Simulation summary

According to AMSET without the carriers' screening of phonons (r2SCAN's bands fitted to HSE06's, with spin-orbit coupling), ZnSb2 (P41212) (temperature: 600, bands: hse06, carriers: electrons, doping: 19) has an electron POP scattering rate at 600 K (undoped crystal) of 13.4 per ps and an AMSET-predicted Seebeck coefficient α at 600 K for 10¹⁹ cm⁻³ electron doping of -483 μV/K.